Simulation summary

RuLaGe3 [I4mm], r2SCAN structure by r2SCAN+SOC + Boltzmann transport with a constant mean free path (remark: not checked against measurements) -> transverse ordinary magnetoresistance Δρ/ρ0 (three-axis mean, B × mean free path = 100 T·nm) 0.51 %, transverse ordinary magnetoresistance Δρ/ρ0 (three-axis mean, B × mean free path = 1000 T·nm) 25 %, orbital Δρ/ρ (B ∥ I, three-axis average, Bℓ = 100 T nm) 0.16 %, orbital Δρ/ρ (B ∥ I, three-axis average, Bℓ = 1000 T nm) 6.6 %
amorphous In-Ga-Zn oxide (In:Ga:Zn = 2:1:2), O atom (neighbours Ga at 1.78 Å (which has 4 O), Ga at 1.91 Å (5 O), In at 2.15 Å (6 O)), defect-free, quenched sample 4, 1 eV broadening, energy scale calibrated to ZnO's measured peak by r2SCAN with a full core hole (remark: such values missed their lab check; a learned potential made the glass) -> E_onset (O K-edge, σ = 0.25 Mb) 532.49 eV, centre of gravity of the oxygen K-edge X-ray absorption spectrum over 528–548 eV 539.05 eV, O K-edge XANES peak energy (peak 1 of 3) 534.3 eV, photon energy of O K-edge absorption peak 2 of 3 537.8 eV, energy of the 3rd of 3 absorption maxima at the oxygen K edge 541.6 eV
GaInZnO4 [R3m], H_O defect, ordered model, (1 Ga + 3 Zn)-coordinated O site, charge +1 by DFT (r2SCAN) -> on-site force constant of H along the softest direction 2.5 eV/Å², on-site force constant of H along the intermediate principal axis 3.0 eV/Å², on-site force constant of H along the stiffest direction 3.1 eV/Å²
a free-standing (101) film of 3 cation layers cut from non-polar orthorhombic (Pbcn) ZrO2, indexed on a 5.0 × 5.6 × 5.2 Å cell, bare by LDA on r2SCAN+rVV10 geometries (remark: not checked against measurements) -> bulk energy of the parent phase with respect to monoclinic P21/c bulk 198.1 meV per cation